DFT results

hexagonal HfB2 in #191, one added atom of manganese, on a B site, having kicked out the B atom / r2SCAN / magnetic moment on the Mn atom 1.79 μ_B / V_rel 24.2 Å^3 / d_min(Mn-B) 1.90 Å